First-principles data

According to DFT (PBE), YHfFe2Co2 in Imm2, #44 has a net magnetic moment μ of 0.82 μB/atom.

At the DFT (LDA) level, SbFeO2F2 in C2/c, #15 shows a net magnetic moment μ of 0.00 μB/atom.

According to DFT (PBE), V11CrB8 in P2/m has a net magnetic moment μ of 0.00 μB/atom.

According to DFT (PBEsol), TiVO4 in Cmmm, #65 has a net magnetic moment μ of 0.17 μB/atom.

According to DFT (PBEsol), CaMn2S3 in P-3m1, #164 has a net magnetic moment μ of 1.59 μB/atom.

At the optB86b-vdW level, Mn3Al in I4/mmm, #139 shows a net magnetic moment μ of 0.35 μB/atom.

According to DFT (PBE), Na2FeO4 in Cmcm (spins alternating (001) planes) has a net magnetic moment μ of 0.00 μB/atom.

At the DFT (PBEsol) level, Zr2FePt3 in R-3m, #166 shows a net magnetic moment μ of 0.30 μB/atom.

According to r²SCAN+rVV10, KMnSb in P4/nmm, #129 has a net magnetic moment μ of 0.00 μB/atom.

According to DFT (PBEsol), MnFe2Pd4Ni5 in Pmmm, #47 has a net magnetic moment μ of 1.18 μB/atom.

At the PBE+U level, NaLiMnF4 in P4122 shows a net magnetic moment μ of 0.00 μB/atom.

According to SCAN, Fe2OS in C2/m has a net magnetic moment μ of 0.00 μB/atom.

According to DFT (PBE), MnZnSSe in Cm, #8 has a net magnetic moment μ of 0.00 μB/atom.

At the hybrid DFT (HSE06) level, YCrO3 in Pnma (spins alternating (001) planes) shows a net magnetic moment μ of 0.00 μB/atom.

At the DFT (PBEsol) level, IrCoAl2 in P4/mmm, #123 shows a net magnetic moment μ of 0.05 μB/atom.

According to rSCAN, TaMn in Cmmm, #65 has a net magnetic moment μ of 0.87 μB/atom.

According to DFT (PBEsol), CaMnBi2 in I-4m2, #119 (ε_[100] = +1.5%, uniaxial) has a net magnetic moment μ of 0.00 μB/atom.

At the DFT (PBE) level, MnFeNi6 in P4/mmm, #123 (+1% biaxial strain parallel to (100)) shows a net magnetic moment μ of 1.26 μB/atom.

At the r²SCAN+rVV10 level, silver chromium disulfide in R3m, #160 (ε_[0001] = -1%, uniaxial) shows a net magnetic moment μ of 0.75 μB/atom.

At the LDA+U level, 9R-barium manganite in R-3m, #166 (remark: not the ground state) shows a net magnetic moment μ of 0.60 μB/atom.

At the DFT (r2SCAN) level, BiInMn2O6 in R3, #146 shows a net magnetic moment μ of 0.80 μB/atom.

According to WC, WMoCo6 in P-6m2, #187 (ε_[0001] = +2%, uniaxial) has a net magnetic moment μ of 0.22 μB/atom.

According to DFT (PBE), TiCr2Ge6 in C222, #21 (-3% biaxial strain parallel to (001)) has a net magnetic moment μ of 0.22 μB/atom.

According to DFT (PBEsol), SnReS4 in P3m1, #156 has a net magnetic moment μ of 0.13 μB/atom.